CaPt$_{2}$SnSb (No. 11)
functional: r2SCAN meta-GGA
CIE L*: 79
colour parameter a*: -2
CIE 1976 b* coordinate: 18
C*$_{ab}$: 18

Zr2MoZn (P4/mmm)
functional: r2SCAN meta-GGA
CIE L*: 75
colour parameter a*: 2
CIE 1976 b* coordinate: -3
C*$_{ab}$: 4

Ca4Al3Ge (Pmm2)
functional: r2SCAN meta-GGA
CIE L*: 75
colour parameter a*: 7
CIE 1976 b* coordinate: 5
C*$_{ab}$: 9

Ti$_{3}$WCo$_{2}$ (No. 123)
functional: r2SCAN meta-GGA
CIE L*: 78
colour parameter a*: 0.00
CIE 1976 b* coordinate: -1
C*$_{ab}$: 1

Y$_{3}$NiIn$_{3}$Ga$_{2}$ (No. 189)
functional: r2SCAN meta-GGA
CIE L*: 76
colour parameter a*: 6
CIE 1976 b* coordinate: 1
C*$_{ab}$: 6

Ag$_{3}$OF (No. 12)
functional: r2SCAN meta-GGA
CIE L*: 58
colour parameter a*: 2
CIE 1976 b* coordinate: -2
C*$_{ab}$: 2

HfNiRhPt (Pmmm)
functional: r2SCAN meta-GGA
CIE L*: 79
colour parameter a*: -1
CIE 1976 b* coordinate: -5
C*$_{ab}$: 5

Ti2Co2Pd (P4/mbm)
functional: r2SCAN meta-GGA
CIE L*: 79
colour parameter a*: 2
CIE 1976 b* coordinate: -3
C*$_{ab}$: 4

Lu$_{2}$Pd$_{2}$Pb (No. 127)
functional: r2SCAN meta-GGA
CIE L*: 79
colour parameter a*: 1
CIE 1976 b* coordinate: 1
C*$_{ab}$: 1

BaSbF (No. 11)
functional: r²SCAN+rVV10
CIE L*: 75
colour parameter a*: 2
CIE 1976 b* coordinate: 4
C*$_{ab}$: 5

Ba$_{2}$CuO$_{4}$ (No. 139)
functional: r2SCAN meta-GGA
CIE L*: 69
colour parameter a*: 2
CIE 1976 b* coordinate: -2
C*$_{ab}$: 3

AgTiS2 (P63/mmc)
functional: r2SCAN meta-GGA
CIE L*: 61
colour parameter a*: 2
CIE 1976 b* coordinate: 8
C*$_{ab}$: 8